SiGe (F-43m) with Sb on 6.25% of the Ge sites (1.5×10²¹ cm⁻³), ordered alloy, periodic array of neutral dopants, at the undoped r2SCAN lattice, no spin-orbit coupling by r2SCAN meta-GGA (remark: the same calculation in HSE06 missed its lab check) → optical mass m_opt of the unperturbed host bands filled to the same electron concentration 0.393 m_0, bare plasma frequency ωp of the pristine host under rigid-band n-type doping to the same carrier density 2.27 eV
2H-MoSe2 (P63/mmc) with 12.5% of the Mo atoms replaced by Nb (2.0×10²¹ cm⁻³), bulk layered crystal, periodic array of neutral dopants, at the undoped r2SCAN+rVV10 lattice, no spin-orbit coupling by LAK on r2SCAN+rVV10 geometries (remark: the same calculation in HSE06 missed its lab check) → optical effective mass m*_opt (undoped host, rigid bands, same hole concentration) 1.05 m_0, unscreened plasma energy of the undoped host in the rigid-band approximation at the same hole concentration 1.63 eV
cubic SiC (3C, F-43m) doped with 4.5×10²⁰ cm⁻³ N (0.926% of the C sites), periodic array of neutral dopants, at the undoped r2SCAN lattice, no spin-orbit coupling by TASK on r2SCAN geometries (remark: the same calculation in HSE06 missed its lab check) → optical mass m_opt of the unperturbed host bands filled to the same electron concentration 0.308 m_0, bare plasma frequency ωp of the pristine host under rigid-band n-type doping to the same carrier density 1.42 eV
heavily indium-doped SiGe (F-43m, 1.5×10²¹ dopant atoms/cm³ on 6.25% of the silicon sites), ordered alloy, periodic array of neutral dopants, at the undoped r2SCAN lattice, no spin-orbit coupling by LAK on r2SCAN geometries (remark: the same calculation in HSE06 missed its lab check) → optical effective mass m*_opt (undoped host, rigid bands, same hole concentration) 0.363 m_0, unscreened plasma energy of the undoped host in the rigid-band approximation at the same hole concentration 2.36 eV
Bi-doped Si3Ge (P-4m2, 2.08% of Si sites substituted, 7.5×10²⁰ cm⁻³), ordered alloy, periodic array of neutral dopants, site beside 2 Si and 2 Ge, at the undoped r2SCAN lattice, site symmetry mm2, no spin-orbit coupling by HSE06 on r2SCAN geometries (remark: this method missed its lab check; another form is close in energy, and other methods may prefer it) → optical mass m_opt of the unperturbed host bands filled to the same electron concentration 0.433 m_0, bare plasma frequency ωp of the pristine host under rigid-band n-type doping to the same carrier density 1.55 eV
Sb-doped Si3Ge (P-4m2, 0.694% of Si sites substituted, 2.5×10²⁰ cm⁻³), ordered alloy, periodic array of neutral dopants, site beside 2 Si and 2 Ge, at the undoped r2SCAN lattice, site symmetry mm2, no spin-orbit coupling by TASK on r2SCAN geometries (remark: the same calculation in HSE06 missed its lab check; another form is close in energy, and other methods may prefer it; the sampled k-points may miss some valleys) → electron optical effective mass (undoped host, same electron concentration, jellium background) 0.446 m_0, intraband plasma frequency of the pure host at equal electron doping with a homogeneous neutralizing background 0.881 eV
2H-WSe2:Ta (P63/mmc, [Ta] = 6.7×10²⁰ cm⁻³, 4.17% of W sites), bulk layered crystal, periodic array of neutral dopants, at the undoped r2SCAN+rVV10 lattice, no spin-orbit coupling by TASK on r2SCAN+rVV10 geometries (remark: the same calculation in HSE06 missed its lab check) → optical effective mass m*_opt (undoped host, rigid bands, same hole concentration) 0.816 m_0, unscreened plasma energy of the undoped host in the rigid-band approximation at the same hole concentration 1.07 eV
heavily doped SiGe (F-43m) with 1.56% substitution of Ge by Ga ([Ga] = 3.7×10²⁰ cm⁻³), ordered alloy, periodic array of neutral dopants, at the undoped r2SCAN lattice, no spin-orbit coupling by TASK on r2SCAN geometries (remark: the same calculation in HSE06 missed its lab check) → optical effective mass m*_opt (undoped host, rigid bands, same hole concentration) 0.273 m_0, unscreened plasma energy of the undoped host in the rigid-band approximation at the same hole concentration 1.36 eV
cubic SiC (3C, F-43m) doped with 7.6×10²⁰ cm⁻³ Te (1.56% of the C sites), periodic array of neutral dopants, at the undoped r2SCAN lattice, no spin-orbit coupling by LAK on r2SCAN geometries (remark: the same calculation in HSE06 missed its lab check) → optical mass m_opt of the unperturbed host bands filled to the same electron concentration 0.379 m_0, bare plasma frequency ωp of the pristine host under rigid-band n-type doping to the same carrier density 2.34 eV
zinc-blende SiC (3C, F-43m) with 3.12% As substitution on the C sublattice (1.5×10²¹ dopants/cm³), periodic array of neutral dopants, at the undoped r2SCAN lattice, no spin-orbit coupling by TASK on r2SCAN geometries (remark: the same calculation in HSE06 missed its lab check) → optical mass m_opt of the unperturbed host bands filled to the same electron concentration 0.348 m_0, bare plasma frequency ωp of the pristine host under rigid-band n-type doping to the same carrier density 2.45 eV
B-doped Si3Ge (P-4m2, 2.08% of Si sites substituted, 7.5×10²⁰ cm⁻³), ordered alloy, periodic array of neutral dopants, site beside 4 Si, at the undoped r2SCAN lattice, site symmetry -42m, no spin-orbit coupling by r2SCAN meta-GGA (remark: the same calculation in HSE06 missed its lab check; another form is close in energy, and other methods may prefer it) → optical effective mass m*_opt (undoped host, rigid bands, same hole concentration) 0.344 m_0, unscreened plasma energy of the undoped host in the rigid-band approximation at the same hole concentration 1.74 eV
heavily doped SiGe (F-43m) with 3.12% substitution of Ge by Tl ([Tl] = 7.3×10²⁰ cm⁻³), ordered alloy, periodic array of neutral dopants, at the undoped r2SCAN lattice, no spin-orbit coupling by TASK on r2SCAN geometries (remark: the same calculation in HSE06 missed its lab check) → optical effective mass m*_opt (undoped host, rigid bands, same hole concentration) 0.293 m_0, unscreened plasma energy of the undoped host in the rigid-band approximation at the same hole concentration 1.86 eV